Simulation summary

r2SCAN+rVV10//rev-vdW-DF2 run on solid Cu(C8H14NO)2 (C8H14NO has SMILES CC([O-])=CC(C)=NC(C)C), molecular crystal, SG C2/c, 2 f.u./primitive cell (remark: the same calculation in rev-vdW-DF2 missed its lab check on differences between like compounds; melting and decomposition are ignored) finished: log₁₀(P_sat/Pa) at 25 °C = -4.8, log₁₀(P_sat/Pa) at 100 °C = -0.4, log₁₀(P_sat/Pa) at 150 °C = 1.7, log₁₀(P_sat/Pa) at 200 °C = 3.3, subl. temp. (VP = 1 mmHg) = 436 K
r2SCAN-D4//rev-vdW-DF2 run on solid Ga2(C4H7O3)2(Me)4 (C4H7O3 has SMILES COC(=O)C(C)[O-]), molecular crystal, SG P21/c, 2 f.u./primitive cell (remark: the same calculation in rev-vdW-DF2 missed its lab check on differences between like compounds; melting and decomposition are ignored; this method overstates metal-organics' vapor pressures, on average over tenfold) finished: log₁₀(P_sat/Pa) at 25 °C = -3.1, log₁₀(P_sat/Pa) at 75 °C = 0.1, log₁₀(P_sat/Pa) at 125 °C = 2.5, log₁₀(P_sat/Pa) at 175 °C = 4.4, subl. temp. (VP = 1 mmHg) = 388 K
r2SCAN-D4//rev-vdW-DF2 run on bulk solid Ga(C₄H₁₀O)Cl₃ (C₄H₁₀O structure in SMILES: CCOCC), molecular crystal, sp. gr. P21/c, Z(primitive) = 4, assumed isotypic with the Al analogue (remark: the same calculation in rev-vdW-DF2 missed its lab check on differences between like compounds; melting and decomposition are ignored; this method overstates metal-organics' vapor pressures, on average over tenfold) finished: log₁₀(P_sat/Pa) at 25 °C = 1.1, log₁₀(P_sat/Pa) at 75 °C = 3.2, log₁₀(P_sat/Pa) at 125 °C = 4.7, subl. temp. (VP = 1 mmHg) = 321 K
PBE0-D4//rev-vdW-DF2 run on solid C6H18Ge2S (SMILES [CH3][Ge]([CH3])([CH3])[S][Ge]([CH3])([CH3])[CH3]), molecular crystal, sp. gr. C2/c, Z(primitive) = 2, assumed isotypic with the Si analogue (remark: the same calculation in rev-vdW-DF2 missed its lab check on differences between like compounds; melting and decomposition are ignored) finished: log₁₀(P_sat/Pa) at -25 °C = 0.4, log₁₀(P_sat/Pa) at 25 °C = 3.0, log₁₀(P_sat/Pa) at 75 °C = 4.8, subl. temp. (VP = 1 mmHg) = 279 K